intermetallic Zn2GaAl (No. 12) by GGA-PBEsol (remark: without LO-TO splitting) => highest zone-center phonon frequency 269 cm⁻¹
Sr2CdSe2F2 (No. 115) by r²SCAN (remark: without LO-TO splitting) => highest zone-center phonon frequency 306 cm⁻¹
intermetallic Nb3V2Cr (No. 65), +3.6% biaxial strain in the (001) plane, other dimensions held by PET-MAD-S 1.6 (machine-learned potential) (remark: without LO-TO splitting) => highest zone-center phonon frequency 227 cm⁻¹
CeScSi (cerium scandium silicide) (No. 139) by SevenNet-0 (machine-learned potential) (remark: without LO-TO splitting) => highest zone-center phonon frequency 214 cm⁻¹